Al$_{2}$O$_{3}$ on the As-terminated In$_{0.5}$Ga$_{0.5}$As(001) surface, As atom (bonded to 1 Al at 2.43 Å, 1 Ga at 2.43 Å and 1 In at 2.61 Å; 1.0 Å into the In0.5Ga0.5As from the interface) in a stack
functional: HSE06 ΔSCF
remark: atoms' shifts narrowly missed their lab check; one small model of the interface; the alloy is an ordered stand-in
As 3d core-level shift with respect to the mean binding energy in the In$_{0.5}$Ga$_{0.5}$As interior: -0.68 eV

gallium arsenide (GaAs), H$_{i}$–Si$_{Ga}$, charge 0, atom: As with 1 Si at 2.39 Å and 3 Ga at 2.46 to 2.47 Å, 2.4 Å from the defect
functional: HSE06 ΔSCF on r2SCAN geometries
remark: such values missed their lab check; one k-point can split like atoms by about 0.3 eV
ΔE$_{B}$(As 3d) relative to the perfect crystal: 0.15 eV

epitaxial AlAs on GaAs(001) with no misfit strain relaxation, As atom (bonded to 2 Al at 2.45 Å and 2 Ga at 2.46 Å; 0.7 Å into the GaAs from the interface) in a stack
functional: PBEsol ΔSCF on HSE06 geometries
remark: atoms' shifts narrowly missed their lab check; one small model of the interface
As 3d core-level shift with respect to the mean binding energy in the GaAs interior: -0.09 eV
As 3d XPS shift (initial-state part, referenced to the average peak position inside the GaAs): -0.20 eV
total minus initial-state As 3d core-level shift (both relative to the mean line inside the GaAs): 0.11 eV

CuAu-type InGaAs$_{2}$, point defect As$_{Ga}$, In and Ga in alternate (001) planes (the real alloy is mostly random), charge 0, atom: As with 4 As at 2.58 to 2.63 Å, part of the defect
functional: HSE06 ΔSCF on r2SCAN geometries
remark: such values missed their lab check; one k-point can split like atoms by about 0.3 eV
ΔE$_{B}$(As 3d) relative to the perfect crystal: 1.15 eV

epitaxial In$_{0.5}$Al$_{0.5}$As on In$_{0.5}$Ga$_{0.5}$As(001) with no misfit strain relaxation, As atom (bonded to 2 Ga at 2.49 Å and 2 In at 2.62 Å; 9.5 Å into the In0.5Ga0.5As from the interface) in a stack
functional: PBEsol ΔSCF on HSE06 geometries
remark: atoms' shifts narrowly missed their lab check; one small model of the interface; the alloy is an ordered stand-in
As 3d core-level shift with respect to the mean binding energy in the In$_{0.5}$Ga$_{0.5}$As interior: 0.00 eV
As 3d XPS shift (initial-state part, referenced to the average peak position inside the In$_{0.5}$Ga$_{0.5}$As): 0.00 eV
total minus initial-state As 3d core-level shift (both relative to the mean line inside the In$_{0.5}$Ga$_{0.5}$As): 0.00 eV

aluminum arsenide (AlAs), V$_{As}$–V$_{Al}$, charge -2, atom: As with 3 Al at 2.40 to 2.42 Å, 2.2 Å from the defect
functional: HSE06 ΔSCF on r2SCAN geometries
remark: such values missed their lab check
ΔE$_{B}$(As 3d) relative to the perfect crystal: -1.50 eV

gallium nitride (GaN), As$_{N}$–As$_{N}$, charge 0, atom: As with 4 Ga at 2.24 to 2.27 Å, part of the defect
functional: r2SCAN ΔSCF
remark: such values missed their lab check
As 3d BE shift referenced to the arsenic-on-gallium defect with charge +2: -5.10 eV
As 3d BE shift due to initial-state effects, relative to the As-on-Ga defect at q = +2: -5.14 eV
final-state contribution to the As 3d core-level shift relative to As on the Ga site in charge state +2: 0.04 eV

Al2O3 on As-terminated GaAs(001), As atom (bonded to 2 Ga at 2.49 to 2.54 Å and 1 As at 2.53 Å; 0.8 Å into the GaAs from the interface) in a stack
functional: HSE06 ΔSCF
remark: atoms' shifts narrowly missed their lab check; one small model of the interface
As 3d core-level shift with respect to the mean binding energy in the GaAs interior: 0.22 eV